According to r2SCAN+rVV10, the reaction Si-N + HCl → Si-Cl + H-N of one molecule with one Si-N bond in a-SiCN:H with 21 at.% H (modeled as Si₄₆N₃₂C₂₆H₂₈) (at one 1.73 Å bond picked as typical, with the attacked Si bonded to 2 N and 2 C, and the leaving N to 3 Si at angles of 121° and 122° to the bond) (remark: not checked against measurements; the glass is a bond-switching model; this glass's gap and easiest reactions may be those of defects) has an E(pre-reaction complex) − E(empty glass) − E(free molecule) of 0.98 eV.
According to r2SCAN+rVV10, interstitial Ti (Tiᵢ) in orthorhombic antimony selenide has a nearest-neighbour Ti–Se distance, charge state +4 of 2.39 Å, a nearest-neighbour Ti–Se distance, charge state +3 of 2.45 Å, a nearest-neighbour Ti–Se distance, charge state +2 of 2.53 Å, a nearest-neighbour Ti–Se distance, charge state 0 of 2.33 Å, a nearest-neighbour Ti–Se distance, charge state -1 of 2.38 Å and a nearest-neighbour Ti–Se distance, charge state -2 of 2.38 Å.